Computed values

Compound, Space group, Case, Functional, Remark, Result
Al(C2H5)(CH3)Cl···Zn(C2H5)(CH3) product complex formed by gas-phase ligand exchange between Al(CH3)2Cl and Zn(C2H5)2, -, in the singlet electronic state, ωB97X-D3(BJ), -, length of the Al–C bond that is cleaved in the reaction 2.15 Å; Mayer bond order (MBO) of the Al–C bond cleaved during the reaction 0.52; length of the Zn–C bond that is cleaved in the reaction 2.99 Å; Mayer bond order (MBO) of the Zn–C bond cleaved during the reaction 0.03; r_Al–C (bond formed during the reaction) 1.97 Å; Mayer bond order of the Al–C bond formed in the reaction 1.02
gas-phase reaction Cu(OiPr) → CuH + Me2CO, -, -, CCSD(T)//PBE0-D3(BJ), not checked against measurements, one-step enthalpy of the transition state relative to the reactants at 298 K 89.9 kJ/mol
carbon (C), Fd-3m, "under equibiaxial tensile strain in the (100) plane, relaxed along the normal", HSE06 on r2SCAN geometries, on a coarse k-mesh that may miss the band edges, energy gap Eg at the strain of maximum r2SCAN stress 0.00 eV
cyclo[C(CHC)CH(O)CHCHCHCH](ads) + O(ads) → cyclo[C(CHC)CH(O)CCHCHCH](ads) + OH(ads) on Ru(10-15), -, -, harmonic transition-state theory on rev-vdW-DF2, this method missed its lab check on barriers, base-10 logarithm of the per-site forward rate constant in s⁻¹ at 200 °C and unit coverages -6.5; base-10 logarithm of the per-site forward rate constant in s⁻¹ at 300 °C and unit coverages -3.1; base-10 logarithm of the per-site forward rate constant in s⁻¹ at 400 °C and unit coverages -0.8; log10 of the reverse reaction rate per site in s⁻¹ at unit coverages and 300 °C 4.0
bcc Mo Σ3(110) twist GB with C solute, -, "at interstitial sites, 1.19 atoms nm⁻² of solute", r²SCAN, -, smallest distance between an carbon atom and any molybdenum atom 2.04 Å; net atomic charge of the C solute from Bader analysis -1.56 e; expansion normal to the boundary relative to the clean boundary 0.06 Å
nickel monoaluminide (NiAl), Pm-3m, "under equibiaxial tensile strain in the (100) plane, relaxed along the normal", r²SCAN, -, frequency of the softest non-translational phonon mode in a small supercell under 4% biaxial strain (negative values denote imaginary modes) 2.48 THz; frequency of the softest non-translational phonon mode in a small supercell under 6% biaxial strain (negative values denote imaginary modes) 1.50 THz
"AlN:Zn,O (layered hexagonal, planarity enforced, Zn = 2.08% of cations, O = 2.08% of anions)", -, "zero stress, one Al47ZnN47O special quasirandom structure (SQS)", HSE06 on r2SCAN+rVV10 geometries, not checked against measurements, ΔE relative to wurtzite 217.9 meV per formula unit
third transition state in the aqueous cleavage of the Si-O bond of Si(OSiH3)2F-OSiH3 (a cluster model of SiO2) by HF with acetic acid, -, "3 further explicit waters, etchant at 1 mol/L, its parts already together, associative path; at this point: Si-O breaks", ωB97M-V/SMD//B3LYP-D4, -, Si-O Wiberg bond order (bond to the leaving group) 0.20; q_IAO(central Si) 2.00 e; partial charge on the leaving oxygen from intrinsic atomic orbital analysis -0.87 e